First-principles data

crystal	space group	functional	permittivity at 633 nm (ε1)	permittivity at 633 nm (ε2)
Sr₂Cu₄SbAs₃	P4̄m2, tetragonal	r2SCAN	5.9	4.1
LaMgN₃	P1̄, triclinic	r2SCAN	3.5	1.5
Ag₂BiGeTe₄	I4̄2m, tetragonal	r2SCAN+rVV10	7.6	8.8
Ag₄Zn₂Al₃	C2/m, monoclinic	r2SCAN	-14	28
SrSbAs	P21/m	r2SCAN+rVV10	-6.8	14
Ca₂IrAuC	P4/mmm, tetragonal	r2SCAN	-0.60	8.8
MgZr₃C	Cmcm, orthorhombic	r2SCAN	-2.2	14
Mg2HfPd3	Cmmm	r2SCAN	-6.8	9.0